[r2SCAN+rVV10] CsTl3Cd6Te8 [No. 164], (02-21)-oriented surface: ionization energy = 4.62 eV